Computed values

tetragonal Sr2HfS4 (I4/mmm, #139)
functional: DFT-PBEsol
calculated density: 4.556 g/cm^3
⟨dNN⟩: 2.573 Å
unit-cell edge length a: 4.851 Å
cell parameter along the c axis: 14.93 Å
⟨dNN⟩ (Sr site, 9-fold coordination): 3.278 Å

orthorhombic MgHg2O3 (Pmm2, #25)
functional: WC
remark: doubtful: it includes the strain energy of another functional's geometry
ΔHf: -1.28 eV/atom

rhombohedral Ga7Sb5As2 (R3m, #160)
functional: PBE0+SOC
calculated band gap Eg: 0.52 eV

tetragonal Pb4S2SeTe (I-4m2, #119)
functional: HISS
atomic volume: 29.1 Å^3/atom

rhombohedral CdZn4O5 (R3m, #160), +3% biaxial strain parallel to (0001)
functional: DFT-PBEsol
atomic volume: 12.9 Å^3/atom

tetragonal palladium monogermanide (P4/nmm, #129)
functional: DFT-r2SCAN
bulk resistivity at room temperature: 11.7 micro-ohm cm
experiment: PdGe (Pnma): resistivity = 13 μΩ cm (grown by annealing Pd film on undoped Ge(001))

orthorhombic silicon(IV) selenide (Ibam, #72), under an applied pressure of 6 GPa
functional: DD-RSH-CAM
calculated band gap Eg: 2.17 eV
experiment: SiSe2 (phase not stated) at ambient pressure: band gap = 2.4 eV

trigonal lanthanum yttriate (P-3m1, #164), [0001] axis strained by +2%, remaining dimensions unchanged
functional: DFT-r2SCAN
total energy per atom referenced to zero strain: 2.562 meV atom⁻¹
axial stress under uniaxial loading (tensile positive): 3.001 GPa